Calculated properties

Compound; Space group; Method; Result
Nb3Sr2Ba5O15; #79; DFT (r2SCAN); "electrons per atom (filled shells, Ba 5p) 5.9; band centre from the Fermi level (filled shells, Ba 5p) -10.57 eV; electrons per atom (filled shells, Nb 4d) 2.6; band centre from the Fermi level (filled shells, Nb 4d) -3.03 eV; electrons per atom (filled shells, O 2p) 5.1; band centre from the Fermi level (filled shells, O 2p) -1.58 eV"
C7H12O10PbS; #2; r2SCAN+rVV10; "electrons per atom (filled shells, C 2p) 2.7; band centre from the valence band top (filled shells, C 2p) -4.94 eV; electrons per atom (filled shells, O 2p) 4.9; band centre from the valence band top (filled shells, O 2p) -4.02 eV; electrons per atom (filled shells, S 3p) 1.5; band centre from the valence band top (filled shells, S 3p) -7.23 eV"
K4La3US8; R-3m; r2SCAN+rVV10; "electrons per atom (filled shells, U 5f) 3.1; band centre from the valence band top (filled shells, U 5f) -0.40 eV; electrons per atom (filled shells, S 3p) 4.8; band centre from the valence band top (filled shells, S 3p) -3.47 eV"
Ni6Fe2Ge; #12; DFT (r2SCAN); "electrons per atom (filled shells, Fe 3d) 6.6; band centre from the Fermi level (filled shells, Fe 3d) -3.53 eV; electrons per atom (filled shells, Ni 3d) 8.8; band centre from the Fermi level (filled shells, Ni 3d) -2.38 eV; electrons per atom (filled shells, Ge 4s) 1.5; band centre from the Fermi level (filled shells, Ge 4s) -10.15 eV"
Cd2Fr2Te2S; #12; r2SCAN+rVV10; "electrons per atom (filled shells, Cd 4d) 10; band centre from the valence band top (filled shells, Cd 4d) -8.09 eV; electrons per atom (filled shells, Te 5s) 1.9; band centre from the valence band top (filled shells, Te 5s) -10.29 eV; electrons per atom (filled shells, Te 5p) 5.1; band centre from the valence band top (filled shells, Te 5p) -1.47 eV"
Ni6WNb; #25; DFT (r2SCAN); "electrons per atom (filled shells, Nb 4d) 4.4; band centre from the Fermi level (filled shells, Nb 4d) -3.37 eV; electrons per atom (filled shells, W 5d) 5.1; band centre from the Fermi level (filled shells, W 5d) -3.51 eV; electrons per atom (filled shells, Ni 3d) 8.8; band centre from the Fermi level (filled shells, Ni 3d) -2.33 eV"
La3Ag2Al9; Immm; DFT (r2SCAN); "electrons per atom (filled shells, Al 3p) 2.2; band centre from the Fermi level (filled shells, Al 3p) -2.94 eV"
Y2AsS; #166; DFT (r2SCAN); "electrons per atom (filled shells, Y 4d) 2.0; electrons per atom (filled shells, As 4s) 1.5; band centre from the Fermi level (filled shells, As 4s) -11.46 eV; electrons per atom (filled shells, As 4p) 3.9; band centre from the Fermi level (filled shells, As 4p) -3.32 eV; electrons per atom (filled shells, S 3p) 4.7"
Ti2Fe3Sn2; R3m; DFT (r2SCAN); "electrons per atom (filled shells, Ti 3d) 2.9; band centre from the Fermi level (filled shells, Ti 3d) -1.68 eV; electrons per atom (filled shells, Fe 3d) 6.8; band centre from the Fermi level (filled shells, Fe 3d) -2.44 eV; electrons per atom (filled shells, Sn 5s) 1.4; band centre from the Fermi level (filled shells, Sn 5s) -8.27 eV"
NpAsP; #129; DFT (r2SCAN); "electrons per atom (filled shells, P 3p) 3.4; band centre from the Fermi level (filled shells, P 3p) -2.13 eV"
IrHfBa2O6; #166; DFT (r2SCAN); "electrons per atom (filled shells, Ba 5p) 5.9; band centre from the Fermi level (filled shells, Ba 5p) -12.35 eV; electrons per atom (filled shells, Hf 5d) 1.8; band centre from the Fermi level (filled shells, Hf 5d) -4.56 eV; electrons per atom (filled shells, Ir 5d) 6.7; band centre from the Fermi level (filled shells, Ir 5d) -3.68 eV"
Zn3V4Zr2N3; #15; DFT (r2SCAN); "electrons per atom (filled shells, N 2p) 4.1; band centre from the Fermi level (filled shells, N 2p) -6.05 eV"
Gd2ZnS2O14Te2; #2; DFT (r2SCAN); "electrons per atom (filled shells, Te 5s) 1.3; band centre from the valence band top (filled shells, Te 5s) -7.78 eV; electrons per atom (filled shells, Te 5p) 1.9; band centre from the valence band top (filled shells, Te 5p) -3.85 eV; electrons per atom (filled shells, S 3p) 1.2; band centre from the valence band top (filled shells, S 3p) -6.55 eV"
ordered Sr0.5Ca0.5AuP; #164; DFT (r2SCAN); "electrons per atom (filled shells, Au 5d) 9.7; band centre from the Fermi level (filled shells, Au 5d) -5.83 eV; electrons per atom (filled shells, P 3p) 4.5; band centre from the Fermi level (filled shells, P 3p) -3.84 eV"
NaTl3W2O8; P-3m1; DFT (r2SCAN); "electrons per atom (filled shells, Tl 6s) 1.9; band centre from the valence band top (filled shells, Tl 6s) -2.66 eV; electrons per atom (filled shells, Tl 6p) 0.5; band centre from the valence band top (filled shells, Tl 6p) -2.98 eV; electrons per atom (filled shells, W 5d) 3.2; band centre from the valence band top (filled shells, W 5d) -3.96 eV"
C13H9FN4O4; P-1; r2SCAN+rVV10; "electrons per atom (filled shells, C 2p) 2.7; band centre from the valence band top (filled shells, C 2p) -5.23 eV; electrons per atom (filled shells, H 1s) 0.6; band centre from the valence band top (filled shells, H 1s) -6.27 eV; electrons per atom (filled shells, O 2p) 4.4; band centre from the valence band top (filled shells, O 2p) -4.01 eV"
ordered Hg0.75Cd0.25S; #31; r2SCAN+rVV10; "electrons per atom (filled shells, Hg 5d) 10; band centre from the valence band top (filled shells, Hg 5d) -6.39 eV; electrons per atom (filled shells, Cd 4d) 10; band centre from the valence band top (filled shells, Cd 4d) -8.02 eV; electrons per atom (filled shells, S 3p) 5.1; band centre from the valence band top (filled shells, S 3p) -2.58 eV"
Sr2Li3C6O6N6F; #176; DFT (r2SCAN); "electrons per atom (filled shells, C 2p) 1.7; band centre from the valence band top (filled shells, C 2p) -6.13 eV; electrons per atom (filled shells, O 2p) 4.8; band centre from the valence band top (filled shells, O 2p) -2.84 eV; electrons per atom (filled shells, N 2p) 3.9; band centre from the valence band top (filled shells, N 2p) -3.23 eV"
Ca6PtP2; P-62m; r2SCAN+rVV10; "electrons per atom (filled shells, Pt 5d) 9.4; band centre from the Fermi level (filled shells, Pt 5d) -3.01 eV; electrons per atom (filled shells, P 3p) 5.0; band centre from the Fermi level (filled shells, P 3p) -2.73 eV"
Zn2Ca3Ge2; #12; DFT (r2SCAN); "electrons per atom (filled shells, Zn 3d) 10; band centre from the Fermi level (filled shells, Zn 3d) -7.51 eV; electrons per atom (filled shells, Ge 4s) 1.7; band centre from the Fermi level (filled shells, Ge 4s) -8.20 eV; electrons per atom (filled shells, Ge 4p) 4.0; band centre from the Fermi level (filled shells, Ge 4p) -2.01 eV"
PdPtZnIn; F-43m; DFT (r2SCAN); "electrons per atom (filled shells, Pd 4d) 9.5; band centre from the Fermi level (filled shells, Pd 4d) -3.22 eV; electrons per atom (filled shells, Pt 5d) 9.2; band centre from the Fermi level (filled shells, Pt 5d) -3.45 eV; electrons per atom (filled shells, Zn 3d) 10; band centre from the Fermi level (filled shells, Zn 3d) -7.59 eV"
Al3AuPtNiZr3; #174; DFT (r2SCAN); "electrons per atom (filled shells, Au 5d) 9.4; band centre from the Fermi level (filled shells, Au 5d) -5.64 eV; electrons per atom (filled shells, Al 3p) 2.5; band centre from the Fermi level (filled shells, Al 3p) -3.15 eV"
LaAg2F6; C2/m; DFT (r2SCAN); "electrons per atom (filled shells, Ag 4d) 9.6; band centre from the Fermi level (filled shells, Ag 4d) -2.06 eV; electrons per atom (filled shells, La 5d) 0.9; band centre from the Fermi level (filled shells, La 5d) -4.63 eV; electrons per atom (filled shells, La 4f) 0.2; band centre from the Fermi level (filled shells, La 4f) -3.73 eV"
C16H13BrO2S; P-1; r2SCAN+rVV10; "electrons per atom (filled shells, C 2p) 2.8; band centre from the valence band top (filled shells, C 2p) -5.04 eV; electrons per atom (filled shells, H 1s) 0.7; band centre from the valence band top (filled shells, H 1s) -5.83 eV; electrons per atom (filled shells, O 2p) 4.5; band centre from the valence band top (filled shells, O 2p) -4.32 eV"